Computed values

We ran r2SCAN+rVV10 on single-layer MoS2 with 8.6 adsorbed O atoms per nm² (lateral cell area of 1.40 nm²) (remark: a rebuilt layer, which a real surface needn't reach) and found that its mean QTAIM (Bader) atomic charge of added O bonded to 1 S is -1.31 e and its average O-S distance for added O with 1 bonded S neighbors is 1.434 Å.
When an O atom (bonded to 3 In and 1 Zn; 3.53 Å from the defect) at an O vacancy holding one H (charge +1; as H on metal; the missing O was bonded to 3 In and 1 Ga; nearest metals Ga at 2.0 Å, In at 2.3 Å, In at 2.4 Å, In at 2.5 Å and In at 2.9 Å) in amorphous oxide with a metal composition of In:Ga:Zn = 3:1:1 is calculated with LAK on r2SCAN geometries (remark: such values missed their lab check; a learned potential made the glass), the C_Q(¹⁷O) is 2.13 MHz.
We ran LAK on r2SCAN geometries on a Zn atom (bonded to 4 O; 3.63 Å from the defect) at interstitial H (charge +1; as a hydroxyl; nearest metals Zn at 2.4 Å, In at 2.5 Å, Ga at 2.6 Å, Ga at 2.9 Å and In at 2.9 Å) in amorphous In-Ga-Zn oxide (In:Ga:Zn = 3:1:2) (remark: such values missed their lab check; a learned potential made the glass; includes a lasting rearrangement of the glass) and found that its C_Q(⁶⁷Zn) is 18.1 MHz.
We ran r2SCAN+rVV10 on the etch step (*Si)3SiH + H2O2(g) → (*Si)2SiH(OH) + *Si(OH) (H2O2 breaking the Si-Si back bond) on Si(111), with one H on each top Si atom (1.15 nm² cell) and found that its ZPE contribution to the adsorption energy of the unreacted adsorbed state is 0.04 eV and its zero-point energy correction to the reaction energy, from separated reactants to product is 0.08 eV.
When an adsorbed silver cluster of 6 atoms on clean MgO(100) (most stable cluster geometry obtained, surface reaction not included) is calculated with DFT (PBEsol) (remark: the same calculation in r2SCAN+rVV10 missed its lab check), the per-atom dissociation energy of the supported cluster into isolated adatoms is 1.29 eV, the ΔE for detaching one adatom to infinite separation on the surface is 2.01 eV, the energy per atom relative to the bulk metal is 1.17 eV, the average binding energy per atom of the supported cluster, free-atom reference (positive = bound) is 1.91 eV, the dissociation energy into adsorbed 4-atom and 2-atom clusters is 1.74 eV and the dissociation energy into adsorbed 3-atom and 3-atom clusters is 2.58 eV.
We ran PBEsol on r2SCAN+rVV10 geometries on a free-standing (101) film of 5 cation layers cut from tetragonal (P42/nmc) HfO2 (indexed on a 3.6 × 3.6 × 5.2 Å cell, with 3 NH3 taken up on each face per 45 Å² cell) (remark: not checked against measurements; it may have no barrier to the lower form; sensitive to the arrangement of H; only metastable) and found that its magnitude of the vacuum-level step across the film is 0.00 eV.
When the gas-phase DEA pathway of SnF4(AsH3) with SnF4⁻ as the ionic fragment and AsH3 as the neutral fragment is calculated with ωB97M-V//ωB97X-D3(BJ) (remark: not checked against measurements), the thermochemical threshold at 0 K is -2.06 eV.
We ran r2SCAN meta-GGA on F migration by the interstitial mechanism in Mo [Im-3m] (at the highest saddle for diffusion in three dimensions, F next to 5 Mo) (remark: rough, from a coarse k-mesh) and found that its relaxation volume is 11.4 Å^3.
When the point defect O_i in beta-Si3N4 [P6_3/m] (charge 0, atom: O with 1 N at 1.52 Å and 1 Si at 1.80 Å, part of the defect) is calculated with PBEsol ΔSCF on r2SCAN geometries (remark: such values missed their lab check), the O 1s BE shift referenced to the oxygen-on-nitrogen defect with charge +1 is -2.42 eV.
When D022 VNi3 ((001) single crystal, in-plane transport perpendicular to [100], fully diffuse surface scattering (p = 0)) is calculated with r2SCAN + a Boltzmann size-effect model (remark: not checked against measurements; its bulk resistivity comes from a calculation that missed its lab check), the 295 K resistivity of a square nanowire, 5 nm × 5 nm cross-section is 33.6 μΩ·cm, the 295 K resistivity of a square nanowire, 10 nm × 10 nm cross-section is 24.2 μΩ·cm and the 295 K resistivity of a square nanowire, 20 nm × 20 nm cross-section is 19.0 μΩ·cm.
When Sb(HO2)3(OH)3⁻ (aq) (octahedral, singlet, ligand bound by 3 O, protonated at O ×3; ligand, in any protonation state: peroxide) is calculated with ωB97M-V/SMD//B3LYP-D4 with no outer waters, the IAO charge on Sb is 2.34 e, the IAO fragment charge averaged over the HO2 ligands is -0.60 e, the mean IAO charge of the hydroxo ligands is -0.51 e and the net atomic charge of the most positive H from IAO population analysis is 0.405 e.
We ran scalar-relativistic MP2 on the Be + Ni system (two neutral atoms in free space) (lowest electronic state found, relative to the separated-atom limit) (remark: not checked against measurements; far from CCSD(T), as second order isn't enough) and found that its interaction potential at an internuclear distance of 1 Å is 12.74 eV, its interaction potential at an internuclear distance of 1.1 Å is 6.411 eV, its interaction potential at an internuclear distance of 1.2 Å is 2.416 eV, its interaction potential at an internuclear distance of 1.3 Å is -0.192 eV, its interaction potential at an internuclear distance of 1.4 Å is -1.898 eV and its interaction potential at an internuclear distance of 1.5 Å is -2.973 eV.
When an O atom (neighbours Ga at 1.84 Å (which has 4 O), Zn at 2.00 Å (4 O), In at 2.11 Å (5 O)) in non-crystalline InGaZnO4 formed by cooling at 270 kelvin per picosecond (defect-free, melt-quenched sample 1, broadened by 1 eV, energy scale aligned to the experimental peak of ZnO) is calculated with r2SCAN with a full core hole (remark: such values missed their lab check; a learned potential made the glass), the O K-edge absorption onset at a cross section of 0.25 Mb is 531.75 eV, the spectral centroid E_c of the oxygen K-edge absorption in the range 528 to 548 eV is 538.60 eV, the location of the 1st of 3 maxima in the O K-edge absorption cross-section is 535.0 eV, the position of the 2nd of 3 oxygen K-edge absorption peaks is 537.4 eV and the O K-edge XANES peak position (peak 3 of 3) is 545.1 eV.
We ran TASK on r2SCAN+rVV10 geometries on 2H-MoS2:Ta (P63/mmc, [Ta] = 7.7×10²⁰ cm⁻³, 4.17% of Mo sites) (bulk layered material, ordered neutral dopants, lattice constants fixed at pristine r2SCAN+rVV10 values, SOC neglected) (remark: not checked against measurements) and found that its v_doped/v_undoped (band velocity at the Fermi surface, supercell folding corrected) is 0.95, its spectral weight retained by the unfolded band at E_F is 85 %, its Ta-projected weight of the band at E_F is 5.1 % and its projection of the pristine host band onto the atom the dopant replaces, at the Fermi surface is 2.9 %.
When the intermediate in the aqueous cleavage of the Si-O bond of Si(OH)3-OSiF3 (a cluster model of SiO2) by acid hydrolysis with H3O⁺ (3 further explicit waters, etchant at 1 mol/L, associative path; at this point: adduct) is calculated with ωB97M-V/SMD//B3LYP-D4, the Si-O Wiberg bond order (bond to the leaving group) is 0.55, the IAO net charge q(Si) of the central atom is 1.91 e and the intrinsic atomic orbital (IAO) charge of the departing oxygen is -1.03 e.
We ran r2SCAN ΔSCF on HSE06 geometries on a Zn atom (bonded to 4 O at 1.92 to 2.02 Å; 2.5 Å from the defect's centre; 0.4 Å into the amorphous In3GaZn2O8 from the interface) at an O vacancy with added NH (charge +3; spin moment 1 μB; 1.0 Å into the amorphous In3GaZn2O8 from the interface) in a stack of amorphous Al2O3 on amorphous In3GaZn2O8 (remark: atoms' shifts narrowly missed their lab check; one small model of the interface; the mean of any spin-split line; includes a wider rearrangement of the stack; atoms move off their sites) and found that its Zn 2p XPS peak shift toward higher binding energy from the average position inside the amorphous In3GaZn2O8 before the defect is introduced is 1.32 eV.
We ran PBE0-D3(BJ)/SMD//B3LYP-D4 with no outer waters on the aqueous equilibrium [Hf(OH)2(H2O)6]²⁺ + C2H4O2 ⇌ [Hf(C2H3O2)(OH)(H2O)4]²⁺ + 3 H2O (ligand, in any protonation state: acetate) (remark: not checked against measurements, and ωB97M-V/SMD's mean absolute error on binding constants is 8.1 log units) and found that its decimal logarithm of the equilibrium constant K at 25 °C is 7.5.
We ran r2SCAN ΔSCF on HSE06 geometries on the mean line of the regular Ga atoms inside the In0.5Ga0.5As in a stack of Al2O3 on In0.5Ga0.5As(001) with As termination (remark: one small model of the interface; the alloy is an ordered stand-in) and found that its Ga 2p binding energy relative to gas-phase GaCl3 (solid referenced to the In0.5Ga0.5As valence band maximum, gas to the vacuum level) is -9.34 eV.
We ran DFT (PBEsol) on dual cation-doped m-ZrO2 (P21/c) with Y on 12.5% and Ce on 6.25% of cation sites and charge-compensating vacancies on 3.12% of O sites (zero pressure, one Zr26Y4Ce2O62 SQS) and found that its shortest pseudocubic lattice parameter is 5.212 Å, its middle pseudocubic lattice parameter is 5.224 Å and its maximum pseudocubic lattice parameter is 5.365 Å.
When an ordered monolayer of the carboxylic acid C13H10O2 (R-COOH → RCOO* + ½ H2, R = biphenyl-4-yl) on bare Ru(0001) (3.97 molecules per nm², 2 per cell) is calculated with rev-vdW-DF2 (remark: not checked against measurements), the energy change per molecule on reaction of the gas with the uncoated surface (negative if energy is released) is -1.99 eV, the areal reaction energy ΔE/A (uncoated surface and gas as reference, ΔE < 0 favorable) is -7.9 eV/nm² and the work function of the bare surface is 5.36 eV.
We ran harmonic transition-state theory on optB88-vdW//rev-vdW-DF2 on the surface reaction SiFCH3* → SiCH3* + F* on the Ni-terminated δ-Ni2Si(100) surface (axes b < a < c) (remark: the same calculation in rev-vdW-DF2 missed its lab check on barriers) and found that its log10(k_1/s⁻¹), forward step, T = 200 °C is 5.3, its log10(k_1/s⁻¹), forward step, T = 300 °C is 6.7, its log10(k_1/s⁻¹), forward step, T = 400 °C is 7.7 and its log10 of the site-normalized backward rate constant in s⁻¹ at unit coverages, 300 °C is 8.6.
When the N_O defect in a-In-Ga-Zn-O with a cation ratio of In:Ga:Zn = 4:1:1 (O site, original bond lengths 2.02 Å (Zn) and 2.16, 2.16, 2.39 Å (In)) is calculated with HSE06 hybrid DFT (remark: a learned potential made the glass; not checked against measurements, and a related check on crystals missed; one site in one model), the (+1/−1) transition level above the valence band is 1.48 eV.
We ran ωB97X-D3(BJ) on gaseous MoF3Cl⁺ (doublet, cation of: chlorotrifluoromolybdenum) and found that its shortest central atom–ligand distance d(Mo–F) is 1.770 Å, its max. central atom-ligand distance d(Mo-F) is 1.779 Å, its internuclear separation R(Mo–Cl) is 2.144 Å, its Cl-Mo-F bond angle (min.) is 105 deg, its maximum Cl-Mo-F angle is 110 deg and its smallest ∠(F–Mo–F) is 106 deg.
We ran r2SCAN+SOC on BaZnGe [P6_3/mmc] (cell and coordinates from the r²SCAN meta-GGA) and found that its ρ₀λ product along a (constant mean free path approximation) is 57.2 ×10⁻¹⁶ Ω m², its product of bulk resistivity and electron mean free path for current along c, with constant mean free path is 140 ×10⁻¹⁶ Ω m² and its resistivity-mean free path product ρλ in the constant-λ approximation (from the orientationally averaged conductivity) is 71.3 ×10⁻¹⁶ Ω m².